DFT results

When RP-structured Ba3Zr2O7 (zero-stress I4/mmm geometry, axes as in the high-symmetry RP parent cell, a ≤ b) is calculated with r²SCAN+rVV10 (remark: this method missed its lab check; functionals give different space groups), the soft-mode share of the ionic permittivity along a is 0.60 and the soft-mode share of the ionic permittivity along b is 0.60.